Si-site vacancy close to the SiO2/Si0.25Ge0.75(001) interface with relaxed Si0.25Ge0.75, 2.4 Å into Si0.25Ge0.75 from interface no. 1, site having 2 Ge and 2 Si atoms as bonding partners | HISS (remark: one site in one model; one charge is only metastable; the defect moves or rebonds away from this site; its rebonding leaves an atom further out short of a bond; not converged with the cell's size; the same calculation in HSE06 missed its lab check) | transition level above valence band of Si0.25Ge0.75 (-3/-4) 1.23 eV